r²SCAN+U+rVV10 gives MnH2I2 (C2/m) a Curie–Weiss temperature of 9.7 K. r²SCAN gives trigonal NiPdBi2 (P-3m1) a volume-normalised absorption cross-section of a small spherical particle in water over 400–700 nm of 15 μm²/μm³ and a volume-normalised absorption cross-section of a small spherical particle in water over 700–1350 nm of 3.6 μm²/μm³.